DFT results

Crystal & Space group & System & Functional & Remark & Result \\
\hline
hafnium oxide & No. 29 & Si substitutional on Hf paired with a N substitutional on O, most favourable atomic arrangement for each defect charge & DFT (r2SCAN) & not checked against measurements & lowest eigenvalue of the elastic dipole tensor in charge state -1, with the Fermi level at the VBM (positive for lattice expansion) -2.6 eV; intermediate principal value of the elastic dipole tensor (positive = expansive) for charge state -1, Fermi level at the VBM 5.5 eV; largest principal elastic dipole component, q = -1, Fermi level referenced to and set at the VBM (positive sign for lattice dilation) 13.1 eV \\
cubic diamond (carbon) & - & substitutional N, most favourable atomic arrangement for each defect charge & DD-r2SCAN & - & lowest eigenvalue of the elastic dipole tensor in charge state 0 (positive for lattice expansion) -3.6 eV; middle principal value of the elastic dipole tensor P$_{ij}$ at q = 0 (positive = expands the crystal) -3.6 eV; P$_1$ in the 0 charge state (elastic dipole principal values ordered P$_1$ ≥ P$_2$ ≥ P$_3$, positive for dilatation of the crystal) 20.7 eV \\
wurtzite ZnO & P63mc & Cu on Zn's site next to a vacancy of Zn, in its lowest form at each charge & hybrid DFT (HSE06) & not checked against measurements & lowest eigenvalue of the elastic dipole tensor in charge state -1, with the Fermi level at the VBM (positive for lattice expansion) -0.6 eV; intermediate principal value of the elastic dipole tensor (positive = expansive) for charge state -1, Fermi level at the VBM 0.3 eV; largest principal elastic dipole component, q = -1, Fermi level referenced to and set at the VBM (positive sign for lattice dilation) 1.6 eV \\
diamond cubic silicon & - & vacancy paired with substitutional C, at the energy minimum of the migration path & DD-r2SCAN & a rival form or path lies close; the same calculation in r2SCAN missed its lab check & lowest eigenvalue of the elastic dipole tensor in charge state -1, with the Fermi level at the VBM (positive for lattice expansion) -35.4 eV; intermediate principal value of the elastic dipole tensor (positive = expansive) for charge state -1, Fermi level at the VBM -18.5 eV; largest principal elastic dipole component, q = -1, Fermi level referenced to and set at the VBM (positive sign for lattice dilation) -4.5 eV \\
germanium-I & - & Pt in an interstitial position, at the energy minimum of the migration path & hybrid DFT (HSE06) & the same calculation in r2SCAN missed its lab check & lowest eigenvalue of the elastic dipole tensor in charge state 0 (positive for lattice expansion) 7.4 eV; middle principal value of the elastic dipole tensor P$_{ij}$ at q = 0 (positive = expands the crystal) 7.7 eV; P$_1$ in the 0 charge state (elastic dipole principal values ordered P$_1$ ≥ P$_2$ ≥ P$_3$, positive for dilatation of the crystal) 7.7 eV \\
alpha-alumina & - & F substitutional on O paired with a F substitutional on O, most favourable atomic arrangement for each defect charge & hybrid DFT (HSE06) & the pair may not be bound; not checked against measurements & lowest eigenvalue of the elastic dipole tensor in charge state +2, with the Fermi level at the VBM (positive for lattice expansion) -0.6 eV; intermediate principal value of the elastic dipole tensor (positive = expansive) for charge state +2, Fermi level at the VBM 2.3 eV; largest principal elastic dipole component, q = +2, Fermi level referenced to and set at the VBM (positive sign for lattice dilation) 17.8 eV \\
β-gallium oxide & - & Pb substitutional on Ga, most favourable atomic arrangement for each defect charge & DD-r2SCAN & not checked against measurements & lowest eigenvalue of the elastic dipole tensor in charge state +1, with the Fermi level at the VBM (positive for lattice expansion) 11.2 eV; intermediate principal value of the elastic dipole tensor (positive = expansive) for charge state +1, Fermi level at the VBM 13.1 eV; largest principal elastic dipole component, q = +1, Fermi level referenced to and set at the VBM (positive sign for lattice dilation) 14.5 eV \\
IGZO & No. 10 & N substitutional on O paired with a F substitutional on O, cation-ordered structure, lowest-energy configuration for each charge state & hybrid DFT (HSE06) & the pair may not be bound; the supercell may bias an open shell's anisotropy; not checked against measurements & lowest eigenvalue of the elastic dipole tensor in charge state +3, with the Fermi level at the VBM (positive for lattice expansion) 9.0 eV; intermediate principal value of the elastic dipole tensor (positive = expansive) for charge state +3, Fermi level at the VBM 15.4 eV; largest principal elastic dipole component, q = +3, Fermi level referenced to and set at the VBM (positive sign for lattice dilation) 30.7 eV \\
beta-silicon nitride & - & C in an interstitial position, most favourable atomic arrangement for each defect charge & hybrid DFT (HSE06) & not checked against measurements & lowest eigenvalue of the elastic dipole tensor in charge state -2, with the Fermi level at the VBM (positive for lattice expansion) -2.1 eV; intermediate principal value of the elastic dipole tensor (positive = expansive) for charge state -2, Fermi level at the VBM 19.5 eV; largest principal elastic dipole component, q = -2, Fermi level referenced to and set at the VBM (positive sign for lattice dilation) 21.0 eV \\
HfZrO4 & Pc & interstitial Be, an ordered alloy, in the lowest form on its migration path & DFT-PBEsol & a rival form or path lies close; not checked against measurements & lowest eigenvalue of the elastic dipole tensor in charge state +2, with the Fermi level at the VBM (positive for lattice expansion) -4.2 eV; intermediate principal value of the elastic dipole tensor (positive = expansive) for charge state +2, Fermi level at the VBM 4.5 eV; largest principal elastic dipole component, q = +2, Fermi level referenced to and set at the VBM (positive sign for lattice dilation) 13.9 eV \\
rutile germanium dioxide & - & vacant Ge site paired with a F substitutional on O, most favourable atomic arrangement for each defect charge & DD-r2SCAN & not checked against measurements & lowest eigenvalue of the elastic dipole tensor in charge state -3, with the Fermi level at the VBM (positive for lattice expansion) 4.9 eV; intermediate principal value of the elastic dipole tensor (positive = expansive) for charge state -3, Fermi level at the VBM 13.7 eV; largest principal elastic dipole component, q = -3, Fermi level referenced to and set at the VBM (positive sign for lattice dilation) 14.8 eV \\
3C-silicon carbide & No. 216 & Ca in an interstitial position, at the energy minimum of the migration path & DFT (r2SCAN) & a rival form or path lies close; not checked against measurements & lowest eigenvalue of the elastic dipole tensor in charge state +2, with the Fermi level at the VBM (positive for lattice expansion) 19.9 eV; intermediate principal value of the elastic dipole tensor (positive = expansive) for charge state +2, Fermi level at the VBM 31.3 eV; largest principal elastic dipole component, q = +2, Fermi level referenced to and set at the VBM (positive sign for lattice dilation) 38.7 eV \\
wurtzite aluminum nitride & No. 186 & vacant Al site paired with a Hf substitutional on Al, most favourable atomic arrangement for each defect charge & hybrid DFT (HSE06) & not checked against measurements & lowest eigenvalue of the elastic dipole tensor in charge state -2, with the Fermi level at the VBM (positive for lattice expansion) -12.0 eV; intermediate principal value of the elastic dipole tensor (positive = expansive) for charge state -2, Fermi level at the VBM 27.6 eV; largest principal elastic dipole component, q = -2, Fermi level referenced to and set at the VBM (positive sign for lattice dilation) 30.5 eV \\
wurtzite gallium nitride & No. 186 & N self-interstitial paired with a B substitutional on Ga, most favourable atomic arrangement for each defect charge & hybrid DFT (HSE06) & not checked against measurements & lowest eigenvalue of the elastic dipole tensor in charge state +1, with the Fermi level at the VBM (positive for lattice expansion) -6.4 eV; intermediate principal value of the elastic dipole tensor (positive = expansive) for charge state +1, Fermi level at the VBM -4.2 eV; largest principal elastic dipole component, q = +1, Fermi level referenced to and set at the VBM (positive sign for lattice dilation) 9.8 eV \\
cassiterite (tin dioxide) & - & Ga in an interstitial position, at the energy minimum of the migration path & hybrid DFT (HSE06) & not checked against measurements & lowest eigenvalue of the elastic dipole tensor in charge state +3, with the Fermi level at the VBM (positive for lattice expansion) 6.2 eV; intermediate principal value of the elastic dipole tensor (positive = expansive) for charge state +3, Fermi level at the VBM 10.7 eV; largest principal elastic dipole component, q = +3, Fermi level referenced to and set at the VBM (positive sign for lattice dilation) 18.3 eV \\
hexagonal lanthanum oxide & - & N in an interstitial position, at the energy minimum of the migration path & DFT (r2SCAN) & not checked against measurements & lowest eigenvalue of the elastic dipole tensor in charge state -3, with the Fermi level at the VBM (positive for lattice expansion) 6.8 eV; intermediate principal value of the elastic dipole tensor (positive = expansive) for charge state -3, Fermi level at the VBM 17.7 eV; largest principal elastic dipole component, q = -3, Fermi level referenced to and set at the VBM (positive sign for lattice dilation) 17.7 eV \\